Ge2HfSi2Ti (F222), (110) surface plane, slab thickness = 8.6 Å | PBEsol | electron work function 4.15 eV
C11b PdZr2, (100) surface plane, slab thickness = 8.3 Å | LDA (remark: doubtful: it includes the strain energy of another functional's geometry) | γ_surf 2.23 J/m^2
rock-salt InN (Fm-3m), (001) surface, 7.0 Å film | revPBE+D3(BJ) | density of states N(E) averaged over approximately EF ± 0.2 eV 0.120 states/eV per atom
anti-CdI2-type disilver oxide | r2SCAN+rVV10 | heat of formation -0.08 eV atom⁻¹; vs experiment: Ag2O (Pn-3m): formation enthalpy = -30.6 kJ/mol (298 K)
PbCd2SeTe2 (Cm) | PET-MAD-S 1.6 (machine-learned potential) | V/N 33.6 A^3/atom
α-elemental iron, (110) surface plane, slab thickness = 11.9 Å | PET-OMat-S (machine-learned potential) | γ_surf 2.58 J/m^2; vs experiment: Fe (Im-3m): mean surface energy = 2.1 J/m² (generally measured just below the melting point)
HfZrZn2 (Cmm2) | PBE | V/N 18.7 A^3/atom
dicopper sulfide (Cu2S) (P43212), (001) surface plane, slab thickness = 10.4 Å | r2SCAN | IP 4.61 eV
MgAl intermetallic (R-3m), (10-10) surface plane, slab thickness = 6.2 Å | LDA (remark: doubtful) | density of states N(E) averaged over approximately EF ± 0.2 eV 0.460 states/eV per atom
PbSnS2 (R-3m), neutral Sn vacancy, 28-atom cell, from the pure elements | PBE | ΔEf 1.23 eV
B2NP (R3m), (11-20) surface plane, slab thickness = 5.8 Å | revPBE | calculated minimum direct band gap 1.217 eV
GeMg2O6Si (R3), neutral Mg antisite on the Ge site, 40-atom simulation cell | PBEsol | mean radial displacement of the defect's first coordination shell (positive outward) 0.119 Å | largest host-atom relaxation distance 0.165 Å
cotunnite (PbCl2) (Pnma), (010) surface, 4.5 Å film | LDA | IP 7.04 eV
ThNi2 intermetallic (Fd-3m), Au incorporated on the Ni sublattice, site fraction 1/16 | r2SCAN | density of states N(E) averaged over approximately EF ± 0.4 eV 1.024 states/eV per atom
GeSi3TiZr (C2) | PBEsol | heat of formation -0.60 eV atom⁻¹
GeSiO4 (P-421m), (100) surface, 8.6 Å film | LDA (remark: doubtful: it includes the strain energy of another functional's geometry) | γ_surf 1.46 J/m^2
ordered Ge0.25Si0.75O2 (C2), B incorporated on the Si sublattice (site 1 of 2), site fraction 1/6 | r2SCAN | net spin magnetic moment per cell 1 μB | largest local magnetic moment (spin contribution) 0.249 μB
TiTa2NbCo8 intermetallic (P3m1), neutral Co monovacancy (site 3 of 4), 36-atom simulation cell | PBEsol (remark: doubtful) | net spin magnetic moment per cell 7.649 μB
ScIrAs (P31m), neutral Ir interstitial, 27-atom cell, from the pure elements | PET-MAD-S 1.6 (machine-learned potential) | ΔEf 3.01 eV
PbBi intermetallic (Fm-3m), (001) surface plane, slab thickness = 9.6 Å | WC (remark: doubtful) | density of states N(E) averaged over approximately EF ± 0.2 eV 0.743 states/eV per atom
zirconium molybdenum telluride (ZrMoTe4) (P21/m) | r2SCAN (remark: doubtful: it includes the strain energy of another functional's geometry) | heat of formation -0.60 eV atom⁻¹
tantalum vanadium oxide (TaVO5) (P21/m), (010) surface plane, slab thickness = 7.5 Å | r2SCAN | IP 6.95 eV
Pb2Sn2Se3S (I4/mmm) | rev-vdW-DF2 (remark: doubtful: it includes the strain energy of another functional's geometry) | heat of formation -0.54 eV atom⁻¹
AlCdGa3O8Zn (R3m) | MACE-MPA-0 (machine-learned potential) | VRH shear modulus G 64.41 GPa | isotropic Young's modulus in the Voigt–Reuss–Hill (VRH) scheme 170.5 GPa | highest Γ-point phonon frequency of the simulation cell 717.6 1/cm | energy relative to the composition-weighted average of CdZnGa4O8 and CdZnAl4O8 in their F-43m forms 4.652 meV atom⁻¹ | Poisson's ratio (Hill) 0.324 | longitudinal sound speed in the polycrystalline material 6.529 km/s